Simulation summary

r²SCAN gives Ti2NbGe (space group P4/mmm, no. 123) a unscreened plasma energy of free electrons of 4.30 eV, a least unscreened plasma energy over polarisations of 4.15 eV, a lowest plasmon of 18.93 eV, a plasmonic quality −ε1/ε2 at 633 nm of 0.02, a sunlight absorbed by an opaque piece of 40 % and a daylight through a 10 nm film of 18 %.
r²SCAN predicts that SrCa4Rh (space group Immm, no. 71) has a unscreened plasma energy of free electrons of 3.12 eV, a least unscreened plasma energy over polarisations of 2.72 eV, a lowest plasmon of 8.22 eV, a plasmonic quality −ε1/ε2 at 633 nm of 1.0, a sunlight absorbed by an opaque piece of 36 % and a daylight through a 10 nm film of 57 %.
r²SCAN gives MoNi5Zn4 (space group P4/mmm, no. 123) a unscreened plasma energy of free electrons of 4.96 eV, a least unscreened plasma energy over polarisations of 4.87 eV, a lowest plasmon of 13.75 eV, a plasmonic quality −ε1/ε2 at 633 nm of 0.37, a sunlight absorbed by an opaque piece of 36 % and a daylight through a 10 nm film of 26 %.
r²SCAN gives PdRh5Te8 (space group F-43m, no. 216) a unscreened plasma energy of free electrons of 2.34 eV, a lowest plasmon of 17.77 eV, a sunlight absorbed by an opaque piece of 48 %, a daylight through a 10 nm film of 26 % and a mean interband ε2 from 800 to 2500 nm of 26.
r²SCAN predicts that MoZn7 (space group Fm-3m, no. 225) has a unscreened plasma energy of free electrons of 4.39 eV, a lowest plasmon of 13.60 eV, a sunlight absorbed by an opaque piece of 44 %, a daylight through a 10 nm film of 20 % and a mean interband ε2 from 800 to 2500 nm of 36.
r²SCAN gives Ca8Ag2Au (space group C2/m, no. 12) a unscreened plasma energy of free electrons of 2.90 eV, a least unscreened plasma energy over polarisations of 2.65 eV, a lowest plasmon of 3.88 eV, a width of clear window above plasmon of 0.00 eV, a plasmonic quality −ε1/ε2 at 633 nm of 1.7 and a sunlight absorbed by an opaque piece of 26 %.
r²SCAN predicts that Ca2AlSn2 (space group C2/m, no. 12) has a unscreened plasma energy of free electrons of 2.24 eV, a least unscreened plasma energy over polarisations of 1.95 eV, a lowest plasmon of 12.65 eV, a sunlight absorbed by an opaque piece of 49 %, a daylight through a 10 nm film of 22 % and a width of hyperbolic range of 0.00 eV.
r²SCAN predicts that SrCaCu4Ge2 (space group P-6m2, no. 187) has a unscreened plasma energy of free electrons of 4.88 eV, a least unscreened plasma energy over polarisations of 2.73 eV, a lowest plasmon of 12.52 eV, a plasmonic quality −ε1/ε2 at 633 nm of 0.38, a sunlight absorbed by an opaque piece of 44 % and a daylight through a 10 nm film of 40 %.